DFT results

m-HfO2, Hf-site Os (Os_Hf), most favourable atomic arrangement for each defect charge by r²SCAN (remark: the supercell may bias an open shell's anisotropy; not checked against measurements) -> lowest principal value of the defect elastic dipole, q = +1, Fermi energy at the valence-band maximum (expansion positive) -10.9 eV, elastic dipole P_mid (intermediate eigenvalue, positive for outward expansion of the crystal), charge +1, EF = VBM -1.7 eV, elastic dipole tensor, max. principal value (q = +1, EF at VBM, > 0 for expansion) 4.7 eV
α-quartz SiO2 (P3221), interstitial O next to interstitial O, in its lowest form at each charge by r²SCAN (remark: not checked against measurements) -> lowest principal value of the defect elastic dipole, q = -2, Fermi energy at the valence-band maximum (expansion positive) 1.8 eV, elastic dipole P_mid (intermediate eigenvalue, positive for outward expansion of the crystal), charge -2, EF = VBM 9.5 eV, elastic dipole tensor, max. principal value (q = -2, EF at VBM, > 0 for expansion) 13.8 eV
corundum (Al2O3), complex of Al-site C and O-site F (C_Al–F_O), most favourable atomic arrangement for each defect charge by r²SCAN (remark: not checked against measurements) -> minimum principal component of the elastic dipole tensor for q = 0 (positive = expansive) -1.6 eV, P2 (q = 0), elastic dipole tensor eigenvalue with P1 ≤ P2 ≤ P3 (positive for expansion) -0.6 eV, maximum eigenvalue of the elastic dipole tensor Pij for q = 0 (positive = expansive) 6.4 eV
cubic C (Fd-3m), substitutional W (W_C), most favourable atomic arrangement for each defect charge by HSE06 -> lowest principal value of the defect elastic dipole, q = -1, Fermi energy at the valence-band maximum (expansion positive) 42.3 eV, elastic dipole P_mid (intermediate eigenvalue, positive for outward expansion of the crystal), charge -1, EF = VBM 42.3 eV, elastic dipole tensor, max. principal value (q = -1, EF at VBM, > 0 for expansion) 50.0 eV